DFT results

[r2SCAN] Sc2PdPt3Si4 [P-4m2]: unsigned quadrupole coupling constant (QCC) of Pd = 39.5 MHz, highest Pd NQR frequency = 11.9 MHz
[r2SCAN] calcium rhodium gallium boride (CaRh2Ga2B) [P4/mmm]: average atomic basin volume of calcium from Bader analysis = 13.6 Å^3, average atomic basin volume of rhodium from Bader analysis = 18.4 Å^3, average atomic basin volume of gallium from Bader analysis = 18.2 Å^3, average atomic basin volume of boron from Bader analysis = 9.1 Å^3
[r2SCAN] rhodium silicide (Rh3Si2) [P-3m1]: C11 = 373 GPa, C12 = 164 GPa, C13 = 173 GPa, C33 = 284 GPa, C44 = 121 GPa, C14 = -29.9 GPa
[r2SCAN+U] sodium nickel cobalt oxide (NaNi2CoO6) [C2/m]: average atomic basin volume of sodium from Bader analysis = 9.3 Å^3, average atomic basin volume of nickel from Bader analysis = 6.6 Å^3, average atomic basin volume of cobalt from Bader analysis = 7.2 Å^3, average atomic basin volume of oxygen from Bader analysis = 13.3 Å^3
[r2SCAN+U shifted to the HSE06 gap] NiAg4TeO6 [P-1]: calculated blueshift of the absorption onset from the bandgap = 0.87 eV, direct absorption onset at α = 10 μm⁻¹ = 3.75 eV, direct optical absorption coefficient α at λ = 589 nm = 0.55 per μm, ideal PCE at 0.5 μm absorber thickness (direct transitions only) = 12.0 %
[r2SCAN+rVV10 shifted to the HSE06 gap] C8H6N4O2 [P21/c]: refractive index at 589 nm in a direction 4° from the a axis = 1.61, refractive index (589 nm, nearly ⊥ ab plane) = 1.97, nb(589 nm) = 1.99
[r2SCAN] Ti2Nd2O5S2 [I4/mmm] (remark: 4f levels left out): pressure coefficient of the band gap dE_g/dP = 4.2 meV/GPa, calculated volume deformation potential of the band gap aV = -0.56 eV, calculated derivative of the smallest direct gap with respect to ln V = -0.56 eV, bulk modulus = 133 GPa
[r2SCAN + SOC] cesium potassium mercury arsenide (Cs2K2HgAs2) [R-3m]: r²SCAN bandgap including SOC = 1.01 eV